Calculated properties

Task: estimate the transition-state theory on r²SCAN+rVV10 result for the reaction Hf(MeCp)2Me(OMe) → C14H19HfO* + H* (by C-H scission; Hf(MeCp)2Me(OMe) = methoxo(methyl)bis(methylcyclopentadienyl)hafnium) at a full inhibitor layer of trimethoxy(propyl)silane (bound by Si(nPr)(OMe)3 → SiC6H15O3* + ½ H2; 1.9 per nm²) on Ru (0001), bare (1.57 nm² cell, gas at 10 Pa) (remark: not checked against measurements; a product has no bond to the surface, and might desorb; with estimated vibrations).
Answer: log10 of the rate constant of the reverse reaction in s⁻¹ at 250 °C 4.1

Task: estimate the PBE0-D3(BJ)//ωB97X-D3(BJ) result for the electron-induced loss of a singly charged chlorine cation from gas-phase GeCl2(CO) leaving neutral GeCl(CO) and 2 free electrons (remark: not checked against measurements).
Answer: thermochemical onset at 0 K 16.58 eV

Q: What does r²SCAN give for lanthanum on the silicon site in alpha-Si3N4 (on the 6c site with 4 N neighbours at a mean 1.74 Å) (remark: this charge state isn't settled)?
A: The closest lanthanum–nitrogen distance, charge state +3 is 2.33 Å, the magnitude of the La displacement from its lattice site for defect charge +3 is 2.26 Å, the closest lanthanum–nitrogen distance, charge state +2 is 2.33 Å, the magnitude of the La displacement from its lattice site for defect charge +2 is 2.24 Å, the closest lanthanum–nitrogen distance, charge state 0 is 2.35 Å and the magnitude of the La displacement from its lattice site for defect charge 0 is 2.21 Å.

Task: estimate the RPBE result for antimony on the molybdenum site in MoSi2 [I4/mmm, tetragonal] (remark: not checked against measurements; may not be converged with the cell's size).
Answer: defect formation energy relative to the lowest-energy Sb site at the Mo-rich limit where a native defect becomes spontaneous 7.95 eV, defect formation energy relative to the lowest-energy Sb site at the Si-rich limit where a native defect becomes spontaneous 0.00 eV and relative formation energy of Sb (most stable site = 0) at chemical potentials midway between the two limits 3.94 eV

Task: estimate the r²SCAN+rVV10 on rescaled rev-vdW-DF2 geometries result for Si substituting for one Al atom at a depth of 4.2 Å in Al/Ru-terminated RuAl(110) (remark: the same calculation in rev-vdW-DF2 missed its lab check on pure metals; the slab may have a lower magnetic state).
Answer: E_sub (Si replacing Al, solid Si and Al as references) -0.42 eV

Task: estimate the HSE06 ΔSCF on r²SCAN+rVV10 geometries result for a Br atom (in Br2Hf; bonded to Hf, and to Hf of the surface; accepting an H bond from O) of the adsorbed product of the step O-H* + O-HfBr3* → (O)2HfBr2* + HBr (earlier: HfBr4 binds at O-H and loses Br as HBr) on hydroxyl-covered monoclinic HfO2(-111) with OH densities of 2.3 nm⁻² (terminal) and 2.3 nm⁻² (bridging) (coverage 0.76 per nm²) (remark: its lab check passed, but had no case like this; the product may have lower forms).
Answer: Br 3d5/2 XPS peak position on a binding-energy scale zeroed at the adsorbate-free surface's vacuum level and calibrated with one measured line 73.78 eV

Q: What does rev-vdW-DF2//r²SCAN+rVV10 give for the etch step *WF4 + *F → WF5(g) (the W is an adatom, and takes F from the terrace) on W(110) with 3.5 F per nm² on its terrace (1.13 nm² cell) (remark: not checked against measurements; the open-shell product is less sure; the reference surface isn't in its lowest form; the surface rearranged as it relaxed)?
A: The overall activation energy with desorption included, taken as the largest climb from any state to a later one is 4.53 eV.

Task: estimate the B2GP-PLYP-D3(BJ)//ωB97X-D3(BJ) result for the electron-induced loss of a singly charged fluorine cation from gas-phase NiFCl leaving neutral NiCl and 2 free electrons (remark: not checked against measurements; spin-contaminated; an electronic state is unsure).
Answer: thermochemical onset at 0 K 22.60 eV